Simulation summary

amorphous HfO₂ with 6.7 OH/nm², band of the torsion of OH bonded to Hf (one mode per cell) at the reacting site before the step O-H* + HfCl4 → O-HfCl3* + HCl, cell area 1.2 nm²
functional: r2SCAN+rVV10
remark: one small patch, and a learned potential made the glass
share of the named motion in the band: 79 %

α-cristobalite SiO₂(101) surface with 4.9 single silanol groups per nm², band of the torsion of OH bonded to Si (mixed with the bend of OH bonded to Hf; the lower in wavenumber of 2 such; one mode per cell) at the reacting site after the step Hf-O-H* + GaMe3 → Hf-O-GaMe2* + CH4 (earlier: HfCl4 binds at O-H and loses Cl as HCl, then H2O replaces the grafted group's Cl with OH, releasing HCl (three times)), cell area 1.6 nm²
functional: r2SCAN+rVV10
remark: the product may have lower forms
share of the named motion in the band: 71 %

fluorinated monoclinic ZrO2(-111), with 18.0 F per nm², band of the Zr-F stretch of F bonded to two Zr (mixed with the antisymmetric Zr-F stretch of F bonded to three Zr; the lower in wavenumber of 2 such; 3 modes per cell), cell area 1.3 nm²
functional: r2SCAN+rVV10
remark: less sure, as it couples to atoms that were held
share of the named motion in the band: 54 %

hydroxylated α-Al₂O₃(0001) surface with 15.3 bridging OH groups per nm², band of the bend of OH bonded to two Al (mixed with the Si-O stretch of O bonded to two Al and Si; the 2nd highest in wavenumber of 3 such; one mode per cell) at the reacting site before the step O-SiMe3* + AlMe3 → O-AlMe2* + SiMe4 (earlier: SiMe3(NMe2) binds at O-H and loses NMe2 as HNMe2), cell area 1.4 nm²
functional: r2SCAN+rVV10
share of the named motion in the band: 54 %

β-Si₃N₄(0001) covered with NH₂ (6.0 nm⁻²) and NH (6.0 nm⁻²), band of the torsion of NH2 bonded to Si (mixed with the wag of NH2 bonded to Si; bend of NH bonded to two Si; one mode per cell) at the reacting site after the step N-HfCl(NH2)2* + NH3 → N-Hf(NH2)3* + HCl (earlier: HfCl4 binds at N-H and loses Cl as HCl, then NH3 replaces the grafted group's Cl with NH2, releasing HCl (twice)), cell area 1.5 nm²
functional: r2SCAN+rVV10
remark: the product may have lower forms; less sure, as it couples to atoms that were held
share of the named motion in the band: 37 %

clean Ru(0001) surface, band of the skeletal bend at N bonded to two C and two Ru (mixed with the rock of CH3 bonded to N; the higher in wavenumber of 2 such; one mode per cell) at the reacting site after the step Ta(NMe2)5 → Ta(NMe2)4* + NMe2*, cell area 1.0 nm²
functional: r2SCAN+rVV10
remark: the product may have lower forms
share of the named motion in the band: 57 %

amorphous InGaZnO₄ with 6.9 OH/nm², band of the torsion of CH3 bonded to C (mixed with the skeletal bend at N bonded to two C and Si; one mode per cell) at the reacting site before the step O-H* + O-SiH2(NEt2)* → (O)2SiH2* + HNEt2 (earlier: SiH2(NEt2)2 binds at O-H and loses NEt2 as HNEt2), cell area 1.2 nm²
functional: r2SCAN+rVV10
remark: one small patch, and a learned potential made the glass
share of the named motion in the band: 38 %

H/Si(100)-(2×1) at 1 ML coverage (one H on each dimerized Si), band of the rock of CH3 bonded to C (mixed with the skeletal bend at C bonded to two C and O; 8 modes per cell) at the reacting site after the step Si-H* + Ir(acac)3 → Si-Ir(acac)2* + Hacac, cell area 1.2 nm²
functional: r2SCAN+rVV10
remark: the product may have lower forms
share of the named motion in the band: 68 %

(101̄0) face of AlN whose topmost Al atoms each carry one OH and whose topmost N atoms each carry one H, band of the bend of OH bonded to Al (mixed with the Al-O stretch of OH bonded to Al; one mode per cell) at the reacting site after the step O-H* + Hf(NMe2)4 → O-Hf(NMe2)3* + HNMe2, cell area 0.9 nm²
functional: r2SCAN+rVV10
remark: noisy force constants; the product may have lower forms
share of the named motion in the band: 72 %

clean Mo(110) surface, band of the rock of CH3 bonded to In and Mo (mixed with the Mo-C stretch of CH3 bonded to In and Mo; the lower in wavenumber of 2 such; one mode per cell) at the reacting site after the step InMe3 → InMe2* + Me*, cell area 1.1 nm²
functional: r2SCAN+rVV10
remark: the product may have lower forms
share of the named motion in the band: 77 %

bare GaN(10-10), band of the rock of CH3 bonded to N (the highest in wavenumber of 3 such; one mode per cell) at the reacting site after the step SiMe3(NMe2) → SiMe3* + NMe2*, 1.0 nm² cell
functional: r2SCAN+rVV10
remark: the product may have lower forms
share of the named motion in the band: 67 %